Crystal	Space group	System	observed	Theory	Remark	Result
ordered Ga<sub>0.5</sub>Al<sub>0.5</sub>N	P4/mmm, #123	+2.4% biaxial strain in the (001) plane	-	r2SCAN	-	calculated bandgap 1.5 eV
ordered In<sub>0.5</sub>Al<sub>0.5</sub>Sb	P-4m2, #115	-	-	r2SCAN+D4	-	calculated bandgap 1.0 eV
Ta<sub>2</sub>MoN<sub>3</sub>	P-6m2, #187	-	-	PBEsol	doubtful	ρ(300 K) 75 micro-ohm cm
rutile stannic oxide	-	-	band gap = 3.5 eV (n-type electrode)	LDA (VWN)	-	calculated bandgap 0.9 eV